Crystal & Space group & Method & Remark & Calculated band gap [eV] \\
\hline
Li2Sr6Cr2ON8 & P-1 & HSE & - & 2.8 \\
Fr2LiHoBr6 & Fm-3m & r2SCAN+rVV10 & 4f levels left out & 4.7 \\
Sr2Se3 & C2/c & HSE & - & 2.5 \\
Y2MgRhO6 & R3 & HSE & - & 1.6 \\
BaHo2PdO5 & P4/mbm & HSE & 4f levels left out & 3.8 \\
Bi2Al4O9 & Pbam & HSE & - & 4.1 \\
CuSbF6 & P-31c & HSE & - & 0.9 \\
InSnBi & F-43m & HSE & - & 0.0 \\
ZrAs2O7 & P21/c & HSE & - & 6.1 \\
CrWF6 & R-3 & HSE & - & 2.2 \\
PtIrO4 & P2/m & HSE & - & 0.7 \\
Mg7SiN6 & Ibam & HSE & - & 2.8 \\
Cs3PdCl7 & P4/mbm & HSE & - & 2.2 \\
RbGdTeSe & R3m & HSE & - & 2.1 \\
RbTl2BSe3 & P21/m & HSE & - & 1.7 \\
C9H7FO & P-1 & HSE & - & 4.3 \\